First-principles data

Within r2SCAN, Sc6Ta3C8Br (P-31m) is found to have an incompressibility of 196 GPa.
Within r2SCAN, Pt3In5 (P4/nmm) is found to have an incompressibility of 114 GPa.
Within r2SCAN+rVV10, Cs2Ba2Te3 (R-3m) is found to have an incompressibility of 20 GPa.
Within r2SCAN+rVV10, AgBeGaTe3 (Cm) is found to have an incompressibility of 53 GPa.
Within r2SCAN, LiSn4Se8 (R-3m) is found to have an incompressibility of 34 GPa.
Within r2SCAN+U, AlTi3O8 (P-1) is found to have an incompressibility of 178 GPa.
Sc2Ti3CN4 (Cmcm) was studied in r2SCAN, where its incompressibility equals 249 GPa.
Within r2SCAN, FeNi2 (P2/m) is found to have an incompressibility of 204 GPa.
Within r2SCAN, W9FeAl (P4/nmm) is found to have an incompressibility of 268 GPa.
Within r2SCAN, Co6GeSi (P-3m1) is found to have an incompressibility of 197 GPa.
Nb3GaAl8 (Immm) was studied in PBEsol, where its incompressibility equals 134 GPa.
Chevrel-phase SnMo6Se8 was studied in r2SCAN, where its incompressibility equals 63 GPa.
Within r2SCAN, HfTaN (P4/nmm) is found to have an incompressibility of 236 GPa.
La4Bi2O (I4/mmm) was studied in r2SCAN+rVV10, where its incompressibility equals 65 GPa.
Within r2SCAN, Li26YAu27 (Pm-3m) is found to have an incompressibility of 62 GPa.
Within r2SCAN, KMoO3(OH) (P2_12_12_1) is found to have an incompressibility of 21 GPa.